Calculated properties

hybrid DFT (HSE06) predicts that a (001)-oriented surface of Nb2Ta (space group I4/mmm) (14.8 Å thick layer) has a work function of 3.58 eV.
HISS predicts that a (110)-cut slab of AlIrRuTi (approximately 11 Å thick) (remark: doubtful) has a work function of 4.43 eV.
hybrid DFT (HSE06) gives Sn substituting for Al (Sn_Al) (site 2 of 4) in Al4As5In2Sb (space group P3m1) (1/16 substitution) a calculated gap between filled and empty levels of 0.000 eV.
hybrid DFT (HSE06) gives a neutral vacant Y site (Va_Y) in N2VY (space group P63/mmc) (32-atom supercell) a calculated gap between filled and empty levels of 0.000 eV.
DFT (r2SCAN) predicts that As3Cd2Cs4Mg2Sb (space group Fmm2) has a formation energy of -0.67 eV/atom.
HSEsol predicts that Ni5ScSn5Zr4 (space group R3m) has a density of states within about 0.4 eV of the Fermi level of 0.301 states/eV per atom.
DD-RSH-CAM gives O substituting for F (O_F) (7-fold site) in Ag6F8Sr (space group R-3) (1/24 substitution) a net spin moment of the cell of 1 μB and a largest spin moment on one atom of 0.618 μB.
HSE12 gives Fe substituting for Zr (Fe_Zr) in La2O7Zr2 pyrochlore (1/8 substitution) (remark: doubtful) a calculated widest gap near the Fermi level of 1.674 eV.
MACE-MPA-0 (machine-learned potential) gives Na2NbO4Tl (space group I-42m) (remark: doubtful: it relaxed to a cell whose proportions differ from the given one's by over 8%) a bulk modulus of 27 GPa.
PET-OMat-S (machine-learned potential) predicts that a (001)-oriented surface of Ir2Ni (space group Pnma) (3.9 Å thick layer) has a surface energy of 2.35 J/m2.
DFT (r2SCAN) predicts that a (110)-oriented surface of InSn (space group I41/amd) (8.6 Å thick layer) has a mean distance to the nearest neighbour of 3.152 Å, a distance between the film's outermost nuclei of 6.769 Å and a shortest distance between two atoms of 3.107 Å.
BEEF-vdW predicts that Pb substituting for In (Pb_In) in InNi3Sn2 (space group P6/mmm) (1/6 substitution) has a density of states within about 0.4 eV of the Fermi level of 0.495 states/eV per atom.
DFT (LDA) gives the (010) surface of Fe3B (space group Pnma) (6.5 Å film) a magnetic moment of 1.48 μB/atom.
r2SCAN+D3(BJ)-ATM predicts that a neutral H interstitial in LiBaInCl6 (space group P312) (27-atom cell) has a net spin moment of the cell of 1 μB and a largest spin moment on one atom of 0.346 μB.
hybrid DFT (HSE06) predicts that Al5Mo (space group C2/c) has a density of states within about 0.4 eV of the Fermi level of 0.222 states/eV per atom.
hybrid DFT (HSE06) predicts that a neutral vacant Ga site (Va_Ga) (site 1 of 8) in Ga40GeMo8 (space group R-3) (49-atom supercell) has a calculated gap between filled and empty levels of 0.000 eV.